{"formula": "SnSi₁₃", "sg": "Imm2, orthorhombic", "case": "As_Si center (site 1 of 7), site fraction 1/26", "xc": "DFT-PBEsol", "substitution energy E_sub [eV]": 0.39}
{"formula": "K₂AuP", "sg": "Cmcm, orthorhombic", "case": "Bi_P center, site fraction 1/8", "xc": "DFT-HSE06", "remark": "doubtful: it includes the strain energy of another functional's geometry", "substitution energy E_sub [eV]": 0.36}
{"formula": "Ni₂GeO₄", "sg": "Fd3̄m, cubic", "case": "Rh_Ni center, site fraction 1/8", "xc": "AM05", "remark": "doubtful: it includes the strain energy of another functional's geometry", "substitution energy E_sub [eV]": 1.57}
{"formula": "Pt₄Ag₅", "sg": "I4/mmm, tetragonal", "case": "Zn_Pt center, site fraction 1/12", "xc": "PET-OMat-S (machine-learned potential)", "substitution energy E_sub [eV]": -1.04}
{"formula": "Cu₃Sn", "sg": "P6₃/mmc, hexagonal", "case": "Hf_Cu center, site fraction 1/18", "xc": "DFT-PBEsol", "remark": "doubtful", "substitution energy E_sub [eV]": 0.35}
{"formula": "K2H2MnOF5", "sg": "P21/m", "case": "N substituting for O, 1 in 4", "xc": "vdW-DF2", "remark": "not the ground state; doubtful: it includes the strain energy of another functional's geometry", "substitution energy E_sub [eV]": 3.97}
{"formula": "Ti₅RhPd₄", "sg": "P4/mmm, tetragonal", "case": "Sc_Ti center (site 1 of 3), site fraction 1/20", "xc": "DFT-r2SCAN", "substitution energy E_sub [eV]": -0.22}
{"formula": "Rh", "case": "Zr_Rh center, site fraction 1/27", "xc": "vdW-DF-C09", "remark": "doubtful: it includes the strain energy of another functional's geometry", "substitution energy E_sub [eV]": -2.27}
{"formula": "MnPt3Al2", "sg": "P4/mmm", "case": "Co substituting for Pt (next to 8 Al and 4 Pt), 1 in 12", "xc": "DFT-PBEsol", "substitution energy E_sub [eV]": 0.72}
{"formula": "CaYZn₁₀", "sg": "Pmmm, orthorhombic", "case": "Hg_Zn center (site 2 of 5), site fraction 1/20", "xc": "DFT-PBEsol", "substitution energy E_sub [eV]": 0.08}
{"formula": "Nb₃Mo", "sg": "Fm3̄m, cubic", "case": "Mn_Mo center, site fraction 1/8", "xc": "DFT-PBEsol", "substitution energy E_sub [eV]": 0.27}
{"formula": "CuAl2-type Ta2Ni", "sg": "I4/mcm", "case": "In substituting for Ta, 1 in 16", "xc": "PET-MAD-S 1.6 (machine-learned potential)", "substitution energy E_sub [eV]": 0.78}